Calculated properties

| formula | symmetry | system | method | computed gap between filled and empty levels [eV] |
|---|---|---|---|---|
| Al$_3$InN$_4$ | P3m1, No. 156 | $\mathrm{V_{In}}$ (q = 0), periodic cell with 32 atoms | r²SCAN | 0.000 |
| PbSeSn$_4$Te$_4$ | Fmm2, No. 42 | $\mathrm{Bi_{Te}}$ (site 2 of 4), site fraction 1/12 | DFT-LDA | 0.000 |